Calculated properties

According to GGA-PBEsol, Pb2TiNbO6 [P4/mmm] has a mean atomic volume of 12.6 Å3/atom.

According to PET-MAD-S 1.6 (machine-learned potential), TaSbO5 [Cmcm] has a mean atomic volume of 13.7 Å3/atom.